First-principles data

| crystal | case | theory | remark | energy of formation from the perovskites, 0.5 SrTiO3 + 0.5 SrHfO3 [meV per formula unit] |
|---|---|---|---|---|
| a (110) superlattice of perovskite SrTiO3 and SrHfO3 | 1 and 1 cation planes in turn, stress-free | HSE06 on r²SCAN+rVV10 geometries | not checked against measurements | 76.3 |
| perovskite SrTiO3 with 4 Hf for Ti in 8 formula units | one quasi-random cell, stress-free | LDA | not checked against measurements | 89.2 |